Relaxed structures from a DFT study of Al(C2H5)2Cp adsorbed on Al-terminated Ni2Al3(10-11)

They can include metastable forms and reference structures, such as a clean host or a free molecule. Learned potentials proposed many of the starting structures, and made any amorphous part.

A slab (Al97C9H15Ni48), relaxed in rev-vdW-DF2 with the first 80 atoms held:
169
Lattice="14.4624 0 0 -5.5086 13.3723 0 0 0 25" pbc="T T F"
Al 3.022 0.398 6
Al 11.372 2.069 6
Al 5.26 3.741 6
Al -0.852 5.412 6
Al 7.498 7.084 6
Al 1.386 8.755 6
Al 9.737 10.427 6
Al 3.625 12.099 6
Al 5.679 1.039 6.107
Al 8.526 1.554 6.054
Al -0.432 2.711 6.107
Al 2.414 3.226 6.054
Al 7.918 4.382 6.107
Al 10.764 4.897 6.054
Al 1.806 6.054 6.107
Al 4.652 6.569 6.054
Al 10.156 7.725 6.107
Al -1.46 8.24 6.054
Al 4.044 9.397 6.107
Al 6.891 9.912 6.054
Al -2.068 11.068 6.107
Al 0.779 11.583 6.054
Al 6.283 12.74 6.107
Al -5.333 13.255 6.054
Ni 1.365 1.507 7.418
Ni 9.716 3.178 7.418
Ni 3.604 4.85 7.418
Ni -2.508 6.521 7.418
Ni 5.842 8.193 7.418
Ni -0.27 9.864 7.418
Ni 8.081 11.536 7.418
Ni 1.969 13.207 7.418
Ni 10.133 0.478 7.528
Ni 4.022 2.149 7.528
Ni 12.372 3.821 7.528
Ni 6.26 5.492 7.528
Ni 0.148 7.164 7.528
Ni 8.498 8.835 7.528
Ni 2.386 10.507 7.528
Ni -3.725 12.178 7.528
Al 5.819 0.945 8.839
Al -0.292 2.617 8.839
Al 8.058 4.288 8.839
Al 1.946 5.96 8.839
Al 10.296 7.631 8.839
Al 4.184 9.303 8.839
Al -1.928 10.974 8.839
Al 6.423 12.646 8.839
Al 2.973 0.43 8.892
Al 8.477 1.587 8.946
Al 11.324 2.102 8.892
Al 2.365 3.258 8.946
Al 5.212 3.773 8.892
Al 10.716 4.929 8.946
Al -0.9 5.445 8.892
Al 4.604 6.601 8.946
Al 7.45 7.116 8.892
Al -1.508 8.273 8.946
Al 1.338 8.788 8.892
Al 6.843 9.944 8.946
Al 9.689 10.459 8.892
Al 0.73 11.616 8.946
Al 3.577 12.131 8.892
Al -5.381 13.287 8.946
Ni 10.275 0.383 10.257
Ni 4.163 2.054 10.257
Ni 12.514 3.726 10.257
Ni 6.402 5.397 10.257
Ni 0.29 7.069 10.257
Ni 8.64 8.74 10.257
Ni 2.529 10.412 10.257
Ni -3.583 12.083 10.257
Ni 12.932 1.025 10.366
Ni 6.82 2.696 10.366
Ni 0.708 4.368 10.366
Ni 9.058 6.04 10.366
Ni 2.946 7.711 10.366
Ni -3.166 9.383 10.366
Ni 5.185 11.054 10.366
Ni -0.927 12.726 10.366
Al 8.617 1.518 11.641
Al 2.49 3.172 11.634
Al -1.394 8.177 11.649
Al 6.956 9.842 11.649
Al -5.245 13.213 11.634
Al 5.804 0.962 11.715
Al -0.333 2.645 11.737
Al 10.868 4.832 11.698
Al 1.931 5.968 11.691
Al 4.753 6.507 11.709
Al 4.168 9.311 11.709
Al -1.955 10.984 11.726
Al 0.857 11.528 11.653
Al 6.4 12.666 11.698
Al 2.949 0.45 11.789
Al 11.287 2.118 11.75
Al 5.152 3.794 11.765
Al 7.998 4.327 11.772
Al -0.928 5.48 11.757
Al 7.415 7.144 11.822
Al 10.241 7.667 11.775
Al 1.29 8.812 11.777
Al 9.65 10.502 11.765
Al 3.534 12.164 11.774
Ni 9.205 5.924 13.116
Ni 13.133 0.904 13.189
Ni 7.014 2.594 13.203
Ni 9.687 3.242 13.219
Ni 0.886 4.229 13.182
Ni -2.592 6.538 13.244
Ni 3.083 7.606 13.183
Ni -2.991 9.248 13.237
Ni 5.349 10.966 13.186
Ni 7.973 11.604 13.239
Ni -0.75 12.616 13.215
Ni 1.312 1.555 13.287
Ni 3.507 4.959 13.276
Ni 5.712 8.209 13.322
Ni -0.363 9.92 13.291
Ni 1.882 13.283 13.286
Al 8.852 1.404 14.394
Al 11.461 2.183 14.426
Al 2.76 3.061 14.389
Al 5.374 3.908 14.415
Al -0.936 5.279 14.433
Al 1.644 6.104 14.416
Al -1.184 7.996 14.406
Al 3.966 9.473 14.438
Al 7.113 9.726 14.403
Al 9.671 10.312 14.449
Al 1.04 11.419 14.432
Al 6.197 12.841 14.442
Al -5.028 13.017 14.395
Al 3.058 0.392 14.51
Al 5.592 1.17 14.457
Al -0.413 2.696 14.524
Al 1.388 8.757 14.491
Al -2.189 11.117 14.471
Al 3.637 12.117 14.487
Al 7.48 7.021 14.569
Al 8.066 4.289 14.686
Al 10.827 4.862 14.726
Al 4.701 6.528 14.733
Al 10.217 7.638 14.665
H 3.404 7.185 16.431
C 9.968 5.361 16.521
C 9.658 6.88 16.485
C 8.113 6.983 16.544
C 8.59 4.658 16.632
Al 5.764 5.152 16.838
H 3.166 3.009 16.928
C 4.35 6.844 16.905
H 5.426 8.757 16.901
H 7.783 7.916 17.028
H 8.641 3.711 17.198
C 7.628 5.706 17.243
H 10.144 7.411 17.324
H 10.64 5.108 17.359
C 4.993 8.041 17.621
H 3.924 6.145 17.653
H 5.505 2.817 17.867
C 3.428 3.448 17.912
C 4.924 3.748 17.999
H 2.804 4.35 18.034
H 4.255 8.591 18.227
H 7.818 5.783 18.34
H 5.812 7.73 18.286
H 3.091 2.72 18.669
H 5.169 4.097 19.023

A slab (Al97C9H15Ni48), relaxed in rev-vdW-DF2 with the first 80 atoms held:
169
Lattice="14.4624 0 0 -5.5086 13.3723 0 0 0 25" pbc="T T F"
Al 3.022 0.398 6
Al 11.372 2.069 6
Al 5.26 3.741 6
Al -0.852 5.412 6
Al 7.498 7.084 6
Al 1.386 8.755 6
Al 9.737 10.427 6
Al 3.625 12.099 6
Al 5.679 1.039 6.107
Al 8.526 1.554 6.054
Al -0.432 2.711 6.107
Al 2.414 3.226 6.054
Al 7.918 4.382 6.107
Al 10.764 4.897 6.054
Al 1.806 6.054 6.107
Al 4.652 6.569 6.054
Al 10.156 7.725 6.107
Al -1.46 8.24 6.054
Al 4.044 9.397 6.107
Al 6.891 9.912 6.054
Al -2.068 11.068 6.107
Al 0.779 11.583 6.054
Al 6.283 12.74 6.107
Al -5.333 13.255 6.054
Ni 1.365 1.507 7.418
Ni 9.716 3.178 7.418
Ni 3.604 4.85 7.418
Ni -2.508 6.521 7.418
Ni 5.842 8.193 7.418
Ni -0.27 9.864 7.418
Ni 8.081 11.536 7.418
Ni 1.969 13.207 7.418
Ni 10.133 0.478 7.528
Ni 4.022 2.149 7.528
Ni 12.372 3.821 7.528
Ni 6.26 5.492 7.528
Ni 0.148 7.164 7.528
Ni 8.498 8.835 7.528
Ni 2.386 10.507 7.528
Ni -3.725 12.178 7.528
Al 5.819 0.945 8.839
Al -0.292 2.617 8.839
Al 8.058 4.288 8.839
Al 1.946 5.96 8.839
Al 10.296 7.631 8.839
Al 4.184 9.303 8.839
Al -1.928 10.974 8.839
Al 6.423 12.646 8.839
Al 2.973 0.43 8.892
Al 8.477 1.587 8.946
Al 11.324 2.102 8.892
Al 2.365 3.258 8.946
Al 5.212 3.773 8.892
Al 10.716 4.929 8.946
Al -0.9 5.445 8.892
Al 4.604 6.601 8.946
Al 7.45 7.116 8.892
Al -1.508 8.273 8.946
Al 1.338 8.788 8.892
Al 6.843 9.944 8.946
Al 9.689 10.459 8.892
Al 0.73 11.616 8.946
Al 3.577 12.131 8.892
Al -5.381 13.287 8.946
Ni 10.275 0.383 10.257
Ni 4.163 2.054 10.257
Ni 12.514 3.726 10.257
Ni 6.402 5.397 10.257
Ni 0.29 7.069 10.257
Ni 8.64 8.74 10.257
Ni 2.529 10.412 10.257
Ni -3.583 12.083 10.257
Ni 12.932 1.025 10.366
Ni 6.82 2.696 10.366
Ni 0.708 4.368 10.366
Ni 9.058 6.04 10.366
Ni 2.946 7.711 10.366
Ni -3.166 9.383 10.366
Ni 5.185 11.054 10.366
Ni -0.927 12.726 10.366
Al 8.605 1.511 11.64
Al 2.482 3.161 11.64
Al -1.39 8.184 11.64
Al -5.248 13.216 11.64
Al 5.797 0.97 11.729
Al 11.273 2.123 11.73
Al 10.855 4.837 11.676
Al -0.939 5.483 11.73
Al 1.919 5.972 11.709
Al 4.726 6.511 11.653
Al 7.39 7.156 11.742
Al 4.153 9.324 11.717
Al 6.972 9.866 11.653
Al -1.959 10.986 11.729
Al 0.861 11.528 11.651
Al 6.401 12.666 11.709
Al 2.948 0.447 11.785
Al -0.358 2.661 11.776
Al 5.157 3.787 11.77
Al 7.999 4.324 11.763
Al 10.241 7.673 11.763
Al 1.296 8.808 11.78
Al 9.655 10.504 11.771
Al 3.542 12.163 11.78
Ni 13.128 0.911 13.211
Ni 7.02 2.588 13.244
Ni 9.662 3.238 13.215
Ni 0.888 4.231 13.21
Ni 9.202 5.944 13.163
Ni -2.584 6.548 13.215
Ni 3.11 7.596 13.202
Ni -2.989 9.239 13.244
Ni 5.354 10.947 13.202
Ni -0.749 12.606 13.211
Ni 1.31 1.544 13.279
Ni 3.511 4.915 13.262
Ni 5.746 8.257 13.258
Ni -0.356 9.918 13.283
Ni 7.986 11.597 13.263
Ni 1.887 13.266 13.283
Al 8.863 1.371 14.389
Al 11.451 2.171 14.393
Al 2.735 3.04 14.418
Al -0.916 5.301 14.393
Al 4.9 6.416 14.443
Al -1.162 7.998 14.389
Al 7.126 9.741 14.443
Al 1.036 11.411 14.438
Al -5.038 13.029 14.417
Al 3.055 0.376 14.507
Al 5.609 1.117 14.482
Al 5.342 3.814 14.462
Al 1.69 6.103 14.453
Al 7.508 7.078 14.459
Al 1.404 8.751 14.497
Al 3.991 9.433 14.484
Al 9.701 10.323 14.462
Al -2.167 11.104 14.481
Al 3.636 12.084 14.497
Al 6.193 12.828 14.454
Al -0.365 2.667 14.623
Al 10.826 4.856 14.599
Al 8.032 4.338 14.659
Al 10.242 7.636 14.66
C 8.727 4.762 16.576
C 10.208 5.27 16.595
C 10.112 6.833 16.577
Al 12.265 3.899 16.657
C 7.948 5.959 16.985
C 8.709 7.096 16.985
H 12.857 0.74 17.151
H 8.563 3.877 17.212
H 0.945 4.566 17.154
H 10.867 7.322 17.213
H 10.606 1.944 17.263
H 6.892 5.92 17.257
H -1.031 6.187 17.251
H 8.342 8.087 17.257
H 10.629 4.987 17.582
C 11.512 2.373 17.727
C -1.08 5.189 17.721
C 12.507 1.255 18.063
C 0.333 4.701 18.064
H 13.404 1.641 18.573
H 0.319 3.728 18.582
H 12.065 0.485 18.718
H 11.164 2.857 18.662
H -1.663 5.33 18.654
H 0.873 5.409 18.714

A slab (Al97C9H15Ni48), relaxed in rev-vdW-DF2 with the first 80 atoms held:
169
Lattice="14.4624 0 0 -5.5086 13.3723 0 0 0 25" pbc="T T F"
Al 3.022 0.398 6
Al 11.372 2.069 6
Al 5.26 3.741 6
Al -0.852 5.412 6
Al 7.498 7.084 6
Al 1.386 8.755 6
Al 9.737 10.427 6
Al 3.625 12.099 6
Al 5.679 1.039 6.107
Al 8.526 1.554 6.054
Al -0.432 2.711 6.107
Al 2.414 3.226 6.054
Al 7.918 4.382 6.107
Al 10.764 4.897 6.054
Al 1.806 6.054 6.107
Al 4.652 6.569 6.054
Al 10.156 7.725 6.107
Al -1.46 8.24 6.054
Al 4.044 9.397 6.107
Al 6.891 9.912 6.054
Al -2.068 11.068 6.107
Al 0.779 11.583 6.054
Al 6.283 12.74 6.107
Al -5.333 13.255 6.054
Ni 1.365 1.507 7.418
Ni 9.716 3.178 7.418
Ni 3.604 4.85 7.418
Ni -2.508 6.521 7.418
Ni 5.842 8.193 7.418
Ni -0.27 9.864 7.418
Ni 8.081 11.536 7.418
Ni 1.969 13.207 7.418
Ni 10.133 0.478 7.528
Ni 4.022 2.149 7.528
Ni 12.372 3.821 7.528
Ni 6.26 5.492 7.528
Ni 0.148 7.164 7.528
Ni 8.498 8.835 7.528
Ni 2.386 10.507 7.528
Ni -3.725 12.178 7.528
Al 5.819 0.945 8.839
Al -0.292 2.617 8.839
Al 8.058 4.288 8.839
Al 1.946 5.96 8.839
Al 10.296 7.631 8.839
Al 4.184 9.303 8.839
Al -1.928 10.974 8.839
Al 6.423 12.646 8.839
Al 2.973 0.43 8.892
Al 8.477 1.587 8.946
Al 11.324 2.102 8.892
Al 2.365 3.258 8.946
Al 5.212 3.773 8.892
Al 10.716 4.929 8.946
Al -0.9 5.445 8.892
Al 4.604 6.601 8.946
Al 7.45 7.116 8.892
Al -1.508 8.273 8.946
Al 1.338 8.788 8.892
Al 6.843 9.944 8.946
Al 9.689 10.459 8.892
Al 0.73 11.616 8.946
Al 3.577 12.131 8.892
Al -5.381 13.287 8.946
Ni 10.275 0.383 10.257
Ni 4.163 2.054 10.257
Ni 12.514 3.726 10.257
Ni 6.402 5.397 10.257
Ni 0.29 7.069 10.257
Ni 8.64 8.74 10.257
Ni 2.529 10.412 10.257
Ni -3.583 12.083 10.257
Ni 12.932 1.025 10.366
Ni 6.82 2.696 10.366
Ni 0.708 4.368 10.366
Ni 9.058 6.04 10.366
Ni 2.946 7.711 10.366
Ni -3.166 9.383 10.366
Ni 5.185 11.054 10.366
Ni -0.927 12.726 10.366
Al 2.497 3.173 11.647
Al 10.846 4.856 11.637
Al 4.732 6.522 11.648
Al -1.386 8.177 11.64
Al 0.842 11.529 11.647
Al -5.257 13.196 11.645
Al 5.793 0.962 11.736
Al 8.61 1.505 11.677
Al -0.321 2.631 11.725
Al 8.032 4.31 11.703
Al 1.916 5.988 11.738
Al 10.251 7.661 11.735
Al 4.141 9.326 11.742
Al 6.989 9.846 11.662
Al -1.964 10.996 11.71
Al 3.5 12.171 11.718
Al 2.936 0.455 11.777
Al 11.288 2.153 11.752
Al 5.178 3.8 11.779
Al -0.93 5.463 11.782
Al 7.403 7.134 11.762
Al 1.286 8.803 11.761
Al 9.656 10.492 11.758
Al 6.378 12.684 11.751
Ni 5.363 10.943 13.135
Ni 13.113 0.894 13.225
Ni 6.994 2.594 13.203
Ni 0.887 4.245 13.212
Ni 9.246 5.932 13.192
Ni 3.137 7.6 13.239
Ni -2.996 9.255 13.185
Ni -0.381 9.916 13.243
Ni 8.004 11.562 13.249
Ni -0.753 12.594 13.215
Ni 1.278 1.558 13.282
Ni 9.614 3.257 13.257
Ni 3.529 4.907 13.278
Ni -2.579 6.563 13.278
Ni 5.772 8.268 13.265
Ni 1.886 13.282 13.385
Al 11.331 1.987 14.419
Al 2.69 3.038 14.425
Al 7.83 4.486 14.447
Al 11.06 4.678 14.412
Al 4.962 6.398 14.415
Al -1.202 8.072 14.43
Al 1.393 8.736 14.446
Al 9.697 10.339 14.45
Al 1.085 11.335 14.391
Al 3.764 12.126 14.367
Al -5.058 13.035 14.413
Al 3.025 0.371 14.488
Al 5.58 1.101 14.482
Al 8.755 1.466 14.531
Al -0.536 2.753 14.485
Al 5.278 3.74 14.495
Al -0.811 5.41 14.497
Al 1.771 6.089 14.511
Al 7.565 7.17 14.452
Al 10.158 7.726 14.525
Al -2.167 11.098 14.468
Al 4.039 9.428 14.585
Al 7.012 9.831 14.575
Al 6.364 12.703 14.616
H 8.305 2.359 16.448
Al 2.435 12.928 16.373
C 4.298 10.156 16.529
C 5.783 12.155 16.525
C 4.271 11.726 16.59
H 0.4 11.279 16.822
C 5.686 9.811 16.881
C 6.518 10.904 16.852
C 8.3 1.441 17.083
H 6.008 8.799 17.139
H 7.574 10.882 17.131
H 3.536 9.67 17.157
H 6.023 12.982 17.21
C 1.026 11.961 17.432
H 10.441 1.542 17.508
H 5.058 0.208 17.588
H 7.339 1.583 17.616
H 3.934 11.984 17.628
C 9.484 1.55 18.054
H 1.577 11.276 18.106
C 0.095 12.878 18.241
H 9.448 2.485 18.637
H 9.509 0.717 18.775
H -0.661 12.303 18.799
H 6.162 0.11 18.974

A slab (Al97C9H15Ni48), relaxed in rev-vdW-DF2 with the first 80 atoms held:
169
Lattice="14.4624 0 0 -5.5086 13.3723 0 0 0 25" pbc="T T F"
Al 3.022 0.398 6
Al 11.372 2.069 6
Al 5.26 3.741 6
Al -0.852 5.412 6
Al 7.498 7.084 6
Al 1.386 8.755 6
Al 9.737 10.427 6
Al 3.625 12.099 6
Al 5.679 1.039 6.107
Al 8.526 1.554 6.054
Al -0.432 2.711 6.107
Al 2.414 3.226 6.054
Al 7.918 4.382 6.107
Al 10.764 4.897 6.054
Al 1.806 6.054 6.107
Al 4.652 6.569 6.054
Al 10.156 7.725 6.107
Al -1.46 8.24 6.054
Al 4.044 9.397 6.107
Al 6.891 9.912 6.054
Al -2.068 11.068 6.107
Al 0.779 11.583 6.054
Al 6.283 12.74 6.107
Al -5.333 13.255 6.054
Ni 1.365 1.507 7.418
Ni 9.716 3.178 7.418
Ni 3.604 4.85 7.418
Ni -2.508 6.521 7.418
Ni 5.842 8.193 7.418
Ni -0.27 9.864 7.418
Ni 8.081 11.536 7.418
Ni 1.969 13.207 7.418
Ni 10.133 0.478 7.528
Ni 4.022 2.149 7.528
Ni 12.372 3.821 7.528
Ni 6.26 5.492 7.528
Ni 0.148 7.164 7.528
Ni 8.498 8.835 7.528
Ni 2.386 10.507 7.528
Ni -3.725 12.178 7.528
Al 5.819 0.945 8.839
Al -0.292 2.617 8.839
Al 8.058 4.288 8.839
Al 1.946 5.96 8.839
Al 10.296 7.631 8.839
Al 4.184 9.303 8.839
Al -1.928 10.974 8.839
Al 6.423 12.646 8.839
Al 2.973 0.43 8.892
Al 8.477 1.587 8.946
Al 11.324 2.102 8.892
Al 2.365 3.258 8.946
Al 5.212 3.773 8.892
Al 10.716 4.929 8.946
Al -0.9 5.445 8.892
Al 4.604 6.601 8.946
Al 7.45 7.116 8.892
Al -1.508 8.273 8.946
Al 1.338 8.788 8.892
Al 6.843 9.944 8.946
Al 9.689 10.459 8.892
Al 0.73 11.616 8.946
Al 3.577 12.131 8.892
Al -5.381 13.287 8.946
Ni 10.275 0.383 10.257
Ni 4.163 2.054 10.257
Ni 12.514 3.726 10.257
Ni 6.402 5.397 10.257
Ni 0.29 7.069 10.257
Ni 8.64 8.74 10.257
Ni 2.529 10.412 10.257
Ni -3.583 12.083 10.257
Ni 12.932 1.025 10.366
Ni 6.82 2.696 10.366
Ni 0.708 4.368 10.366
Ni 9.058 6.04 10.366
Ni 2.946 7.711 10.366
Ni -3.166 9.383 10.366
Ni 5.185 11.054 10.366
Ni -0.927 12.726 10.366
Al 10.855 4.863 11.632
Al 4.725 6.53 11.643
Al -1.392 8.171 11.629
Al -5.269 13.199 11.647
Al 5.786 0.968 11.72
Al 8.604 1.508 11.651
Al -0.323 2.627 11.732
Al 2.499 3.168 11.653
Al 8.04 4.311 11.702
Al 1.923 5.984 11.731
Al 7.384 7.13 11.733
Al 6.985 9.845 11.712
Al 9.649 10.513 11.728
Al -1.953 10.984 11.7
Al 0.853 11.53 11.65
Al 2.93 0.447 11.786
Al 11.288 2.149 11.763
Al 5.178 3.807 11.785
Al -0.917 5.456 11.771
Al 10.209 7.691 11.808
Al 1.28 8.803 11.764
Al 4.123 9.341 11.767
Al 3.521 12.169 11.752
Al 6.369 12.684 11.77
Ni 13.112 0.885 13.246
Ni 6.992 2.6 13.204
Ni 9.615 3.254 13.246
Ni 0.894 4.242 13.206
Ni 9.265 5.935 13.202
Ni -2.539 6.545 13.221
Ni 3.139 7.598 13.242
Ni 5.775 8.273 13.228
Ni -2.983 9.234 13.194
Ni -0.376 9.932 13.246
Ni 5.321 10.963 13.164
Ni 7.987 11.547 13.243
Ni -0.769 12.604 13.204
Ni 1.279 1.546 13.293
Ni 3.531 4.913 13.292
Ni 1.871 13.276 13.255
Al 8.773 1.392 14.423
Al 11.34 2.002 14.448
Al 2.673 3.051 14.437
Al 7.811 4.525 14.432
Al 11.049 4.688 14.41
Al 5.046 6.387 14.379
Al 7.659 7.297 14.371
Al -1.145 8.052 14.403
Al 1.437 8.811 14.449
Al 9.607 10.184 14.369
Al -2.237 11.114 14.431
Al 1.032 11.417 14.42
Al -5.013 12.953 14.383
Al 3.043 0.389 14.505
Al 5.632 1.072 14.481
Al -0.516 2.739 14.489
Al 5.276 3.727 14.503
Al -0.817 5.384 14.484
Al 1.742 6.122 14.486
Al 3.629 12.106 14.482
Al 4.121 9.361 14.653
Al 6.357 12.676 14.657
Al 10.412 7.57 14.75
Al 6.934 9.865 14.754
C 6.101 10.433 16.547
C 4.622 9.94 16.577
C 6.03 11.99 16.583
Al 8.968 8.423 16.705
C 3.835 11.158 16.893
C 4.615 12.287 16.905
H 8.135 6.024 17.242
H 9.264 11.013 17.181
H 2.775 11.14 17.157
H 4.252 13.282 17.171
H 5.886 7.207 17.27
H 4.431 9.106 17.271
H -2.832 10.06 17.32
H 6.751 12.468 17.267
H 6.65 10.057 17.426
C 9.476 10.079 17.732
C 8.008 6.996 17.753
C 6.544 7.188 18.157
C -3.52 10.059 18.184
H 8.806 10.099 18.612
H 8.642 6.936 18.662
H 6.384 8.136 18.694
H 6.184 6.375 18.809
H -3.283 9.158 18.774
H -3.26 10.933 18.805
